Calculated properties

Compound	Space group	System	Functional	Remark	Result
wurtzite cadmium monosulfide	-	C substitutional on S (C_{S})	r²SCAN+rVV10	the spin is unsure	local moment on the C atom (charge -1, in its PAW sphere) 0.34 μB
rutile MgF2	P42/mnm	C on F's site	r2SCAN	the spin is unsure; this charge state isn't settled	local moment on the C atom (charge +2, in its PAW sphere) 0.48 μB; local moment on the C atom (charge +1, in its PAW sphere) 0.93 μB; local moment on the C atom (charge 0, in its PAW sphere) 1.32 μB; local moment on the C atom (charge -1, in its PAW sphere) 0.79 μB; local moment on the C atom (charge -2, in its PAW sphere) 0.38 μB
zinc-blende boron nitride	-	C in an interstitial position (C_{i})	r2SCAN	the spin is unsure; a lower state may be missing	local moment on the C atom (charge -1, in its PAW sphere) 0.46 μB